Calculated properties

Task: estimate the DFT-r2SCAN result for Be4Se3O in #215 (remark: without LO-TO splitting).
Answer: highest zone-center phonon 657 cm-1

Task: estimate the DFT-PBEsol result for Sc5C3N in #186 (strained +4.5% in shear between [0001] and [1-100]) (remark: doubtful: differences from other cells or methods may come from unequal k-meshes, smearings or other settings; without LO-TO splitting).
Answer: highest zone-center phonon 637 cm-1